Calculations on W2Re3S6Se4 (space group Cm) (at 8 GPa) with DFT (LDA) yield a near-Fermi-level density of states (DOS, window half-width ≈ 0.4 eV) of 0.303 states/eV per atom. With DFT (LDA), we obtain for Ni2PtSc3 (space group P4/mmm) a V/N of 15.5 A^3/atom. With r2SCAN+D3(BJ), we obtain for C12H10Cl2ZnN2O4 (space group P-1) (remark: doubtful) an orientationally averaged effective hole mass (harmonic average) of 1.528 m0. With HSE06+D3(BJ), we obtain for Ca2TeSeS2 (space group Pm) (lattice parameters set to Ba2TeSeS2 values) a calculated lowest direct bandgap of 2.011 eV. Calculations on WCrN2 (space group R3m) (parallel spins) with DFT-PBEsol yield an a-axis lattice constant of 2.849 Å, a c-axis length of 15.73 Å, a ρ_calc of 11.89 g/cm3 and a mean nearest-neighbour distance of 2.085 Å. With optPBE-vdW, we obtain for Cs2KMoF6 (space group Fm-3m) a modulus of rigidity (Hill average) of 18.05 GPa, a Young's modulus (Voigt–Reuss–Hill average) of 46.53 GPa, an elastic stiffness coefficient c11 of 77.38 GPa, an elastic stiffness coefficient c12 of 16.48 GPa, an elastic stiffness coefficient c44 of 12.54 GPa and a maximum site-projected spin moment of 2.536 μ_B. With DFT-PBEsol, we obtain for WMo3 (space group Fm-3m) (at 5 GPa) an incompressibility of 312 GPa. Calculations on InAl3PBi3 (space group Pmm2) with DFT-r2SCAN (remark: doubtful: the result may have an error that comes from the set-up or the analysis) yield an average distance from the Al site to its first coordination shell of 2.552 Å. Calculations on V4TiC5 (space group R-3m) with DFT-HSE06 yield a V/N of 8.9 A^3/atom. With DFT-PBEsol, we obtain for LiSeAsO (space group Cm) a minimum optical phonon frequency ω_min at the Γ point (imaginary modes negative) of -176.6 cm⁻¹. With DFT-r2SCAN, we obtain for Co4Cu3 (space group I4/mmm) (-2% uniaxial strain along [100]) a magnetic moment of 1.00 Bohr magnetons per atom. With DFT-HSE06, we obtain for Hf2CoGe (space group P21/m) a V/N of 17.3 A^3/atom. With SevenNet-0 (machine-learned potential), we obtain for SnCu2Tl2Se4 (space group C2/m) a minimum optical phonon frequency ω_min at the Γ point (imaginary modes negative) of 19.73 cm⁻¹. With DFT-HSE06, we obtain for SnCuFe (space group Cmcm) a V/N of 16.0 A^3/atom. Calculations on VLaSe4 (space group I41/a) with AM05 yield a formation energy from the elements of -1.01 eV per atom. Calculations on IrCo6Pt (space group P-6m2) with DFT-HSE06 yield a near-Fermi-level density of states (DOS, window half-width ≈ 0.2 eV) of 0.305 states/eV per atom, a spin polarization around the Fermi energy of -37.29 % and a maximum site-projected spin moment of 2.202 μ_B. With DFT-PBEsol, we obtain for HfTiCSi (space group Pm) (+2% biaxial strain in the (100) plane) a near-Fermi-level density of states (DOS, window half-width ≈ 0.2 eV) of 0.401 states/eV per atom, a ΔE vs. the undeformed cell of 10.68 meV atom⁻¹ and an average in-plane stress (tensile positive) of 6.044 GPa. Calculations on Cs2Ge2Se5 (space group P21/c) with vdW-DF-C09 yield an electron band mass of 0.41 m0. With PET-OMat-S (machine-learned potential), we obtain for PtPd2In (space group P4/mmm) an elastic stiffness coefficient c44 of 68.03 GPa, a ν_VRH of 0.373, a longitudinal acoustic velocity (polycrystalline average) of 4.028 km/s, a polycrystalline transverse sound velocity of 1.815 km/s and a Debye temperature derived from elastic moduli of 239.5 K. With DFT-HSE06, we obtain for V2HgZnO7 (space group C2/m) (ordered, space group C2, 67% unlike pairs) (remark: doubtful: it includes the strain energy of another functional's geometry) an E − E(C2 order, 100% unlike pairs) of 3.244 meV atom⁻¹. Calculations on Ca3SrPo4 (space group Pm-3m) (biaxial ε_∥ = +0.5%, (110) plane) with DFT-r2SCAN yield an onset of the high-absorption region (α ≥ 10/μm) of 2.813 eV, a spectral reflectance at 589 nm of 24.33 %, an optical constant n at 589 nm of 2.947, an extinction coefficient at 589 nm of 0.002, an optical constant n at 193 nm of 1.344 and an extinction coefficient at 193 nm of 2.410. Calculations on platinum sesquisulfide (space group R-3m) (pressurized to 1.5 GPa) with vdW-DF2 yield a near-Fermi-level density of states (DOS, window half-width ≈ 0.2 eV) of 0.231 states/eV per atom. With DFT (LDA), we obtain for Ag2As2SeS (space group Pc) a near-Fermi-level density of states (DOS, window half-width ≈ 0.4 eV) of 0.427 states/eV per atom. With LAK, we obtain for Cu2Ba2AsSbF2 (space group P4mm) a near-Fermi-level density of states (DOS, window half-width ≈ 0.2 eV) of 0.342 states/eV per atom.